Simulation summary

| compound | method | Ta-Cl distance to the leaving ligand in the reactant [Å] | total Wiberg-Mayer bond order to the leaving ligand | relaxed force constant of the bond that breaks [N/m] | Bader charge on the leaving ligand in the reactant [e] | electronic dissociation energy to unrelaxed fragments [kJ/mol] |
|---|---|---|---|---|---|---|
| gas-phase reaction TaCl4 → TaCl3 + Cl | PBE0-D3(BJ) | 2.266 | 1.06 | 278 | -0.56 | 496 |
| gas-phase reaction TaCl4(NEtMe) → TaCl3(NEtMe) + Cl | PBE0-D3(BJ) | 2.338 | 0.88 | 189 | -0.59 | 469 |